First-principles data

Within r2SCAN ΔSCF on r2SCAN+rVV10 geometries, an O atom (in a molecule with no bond to the surface; bonded to H and S; donating an H bond to O) of intact adsorbed MeSO3H on a-HfO₂ (6.7 OH/nm²) (0.84 nm⁻² coverage) (remark: its lab check passed, but had no case like this; one small patch, and a learned potential made the glass; at best metastable, as a reacted form is lower) is found to have a core-level O 1s binding energy (from the vacuum level of the adsorbate-free surface, calibrated to one measured line) of 537.70 eV, a core-level O 1s binding-energy shift (relative to the substrate's own line) of 3.35 eV, an initial-state part of the O 1s shift (relative to the substrate's own line) of 2.15 eV and a final-state (screening) part of the O 1s shift (relative to the substrate's own line) of 1.20 eV.